Computed values

Formula, Space group, Theory, Remark, Result
Ba2SrAg3, P4/mmm, DFT (r2SCAN), -, unscreened plasma energy of free electrons 4.17 eV; least unscreened plasma energy over polarisations 3.94 eV; lowest plasmon 6.78 eV; sunlight absorbed by an opaque piece 47 %; daylight through a 10 nm film 40 %; width of hyperbolic range 0.00 eV
trigonal GdTbCu2O4, "P-3m1, #164", hybrid DFT (HSE06), 4f levels left out, calculated least direct gap 4.01 eV
monoclinic AuTeO4, "C2/m, #12", DFT (r2SCAN), -, hole mass (along b) 1.3 m_e; hole mass (normal to the ab plane) 2.0 m_e; hole mass (along a) 5.5 m_e
hexagonal TiPtZn, "P63/mmc, #194", DFT (r2SCAN), -, mean Bader basin volume (Ti) 10.3 Å³; mean Bader basin volume (Pt) 22.1 Å³; mean Bader basin volume (Zn) 12.0 Å³
trigonal PbRu2O6, "P-31m, #162", r2SCAN shifted to the HSE06 gap, -, refractive index at 589 nm (across c) 4.99; refractive index at 589 nm (along c) 3.60
rhombohedral Li6NpO6, "R-3m, #166", DFT (r2SCAN), -, "sizes of spin moments (with spin-orbit coupling, Np) 0.95 μB"
monoclinic Sb2OS2, "C2/m, #12", r2SCAN+rVV10, -, hole density of states mass 1.7 m_e; effective density of valence states at 300 K 5.6e+19 per cm³; distance to the next valence band 0.29 eV
Hg2TeSe, P-4m2, r2SCAN+rVV10, -, "electrons per atom (filled shells, Se 4p) 4.9; band centre from the Fermi level (filled shells, Se 4p) -2.74 eV"
cubic In7IrTaO8, "F-43m, #216", DFT (r2SCAN), "metallic, and in good metals electrons carry most of the heat", bulk over shear modulus 2.41; longitudinal sound speed 4.74 km/s; transverse sound speed 2.45 km/s; mean sound speed 2.74 km/s; Debye temperature 322 K; minimum lattice thermal conductivity 0.83 W/(m K)
tetragonal CuAu2InTe4, "I-42m, #121", r2SCAN+rVV10, "metallic, and in good metals electrons carry most of the heat", bulk over shear modulus 5.33; longitudinal sound speed 3.12 km/s; transverse sound speed 1.21 km/s; mean sound speed 1.37 km/s; Debye temperature 132 K; minimum lattice thermal conductivity 0.32 W/(m K)
orthorhombic Ca6CuZn5, "Cmmm, #65", DFT (r2SCAN), -, energy of formation -0.18 eV per atom
RbUBr4, C2/c, r2SCAN+U shifted to the HSE06 gap, -, electronic permittivity 10.3; refractive index at 589 nm 1.68; birefringence at long wavelengths 3.059; birefringence at 589 nm 0.883; onset of direct absorption at 1 per μm 0.60 eV; calculated onset above band gap 0.00 eV
monoclinic La4Bi2SbTe, "P2/m, #10", r2SCAN+rVV10, -, states at the Fermi level per eV per atom of its element (Te 5s) 0.002; states at the Fermi level per eV per atom of its element (Te 5p) 0.044
cubic TaMnFeAl, "F-43m, #216", DFT (r2SCAN), -, bulk modulus 150 GPa
Cs6Au2O, P21/c, DFT (r2SCAN), -, net spin moment (with spin-orbit coupling) 0.66 μB per formula unit
trigonal CaTaNbO6, "P-31c, #163", DFT (r2SCAN), -, electron density of states mass 9.1 m_e; effective density of conduction states at 300 K 6.9e+20 per cm³; distance to the next conduction band 0.00 eV; hole mass 3.6 m_e; hole density of states mass 9.5 m_e; effective density of valence states at 300 K 7.4e+20 per cm³